First-principles data

glassy Si-B-Al-O (cation ratio Si:B:Al = 67:17:16)
functional: r2SCAN
remark: a learned potential made the glass
static dielectric constant: 4.08

glassy In/Al-doped ZnO (14 cation % In and 10 cation % Al)
functional: r2SCAN
remark: a learned potential made the glass
static dielectric constant: 12.5